DFT results

Crystal & Space group & Case & Functional & Remark & Workfunction [eV] & measured \\
\hline
Ti3Pt2NiGe3 & I-4m2 & (100) surface, 6.2 Å film & r2SCAN & - & 4.4 & - \\
millerite (NiS) & R3m & (11-20) surface, 4.7 Å film & PBEsol & - & 5.2 & - \\
rock salt CHf(001) surface & - & 11.5-Å-thick slab & SCAN & - & 4.2 & CHf (Fm-3m): work function = 3.3 eV (approximate value) \\
orthorhombic NiSi(001) surface & Pnma, #62 & 14.0-Å-thick slab & r2SCAN & - & 4.6 & NiSi (Pnma): work function = 4.7 eV \\
CuO (copper oxide) & P4_2/mmc, #131 & (101) surface, 5.0-Å-thick slab & rev-vdW-DF2 & - & 5.9 & CuO (tenorite, C2/c): work function = 5.3 eV \\
Ag & - & (10-10)-oriented slab, ≈7 Å thick, Ag → Al substitution at the outermost Ag sites & PBEsol & - & 4.6 & - \\
TiFeS2 & P-3m1 & (10-10) surface, 5.8 Å film & vdW-DF2 & doubtful & 4.7 & - \\
CoGeNiSi(001) surface & P2_1/m, #11 & 17.5-Å-thick slab & PBEsol & - & 4.6 & - \\
CrO2 (chromium oxide) & - & (001)-oriented slab, ≈7 Å thick, O → S substitution at the outermost O sites & r2SCAN & - & 5.7 & - \\
SnGe & R-3m & (0001) surface, 14.1 Å film, hydrogen-capped & PBEsol & - & 4.5 & - \\
Co-Ru compound CoRu & - & (001)-oriented slab, ≈12 Å thick, Ru → Al substitution at the outermost Ru sites & r2SCAN & doubtful & 4.5 & - \\
L12 Fe3Pt(111) surface & - & 4.2-Å-thick slab & PBEsol & - & 4.9 & - \\
YSc2In3N6 (yttrium scandium indium nitride) & C2/m, #12 & (100) surface, 4.9-Å-thick slab & PBEsol & - & 4.2 & - \\
GeSe & - & neutral Ge vacancy in a sheet, supercell of 36 atoms & PBEsol & - & 4.9 & - \\
Ga-Al compound GaAl2 & Immm, #71 & (001) surface, 17.4-Å-thick slab & rev-vdW-DF2 & - & 4.3 & - \\
TiTaSi2 (titanium tantalum silicide) & P-6m2, #187 & (11-20) surface, 4.4-Å-thick slab & MS2 & - & 3.5 & - \\
ordered W0.5Mo0.5(100) surface & Cmmm, #65 & 7.9-Å-thick slab & PBEsol & - & 4.2 & - \\
CuSnO2 & P4mm & sheet, 2 layers & PBE+D3(BJ) & doubtful & 5.1 & - \\
PdNi & C2/m & (100) surface, 4.3 Å film & PBE & - & 5.1 & - \\
Co-Ni-Al compound CoNiAl2 & P4/mmm, #123 & (110) surface, 8.0-Å-thick slab & r2SCAN & - & 4.9 & - \\
Co6MoSi6 (cobalt molybdenum silicide) & P6/mmm, #191 & (10-11) surface, 3.7-Å-thick slab & PBE & - & 4.8 & - \\
Li-Zn compound LiZn & Pm-3m, #221 & (110) surface, 8.6-Å-thick slab & PBE & - & 3.3 & - \\
ordered PtSe1.5Te0.5 & P3m1, #156 & two-dimensional (2D) nanosheet, number of layers: 2 & r2SCAN & doubtful & 5.3 & - \\
Mg-Zn compound Mg2Zn & - & (001)-oriented slab, film thickness ca. 10 Å, {0001} surface in the underlying hexagonal setting, In substitution at the outermost Mg positions & PBE & - & 4.0 & - \\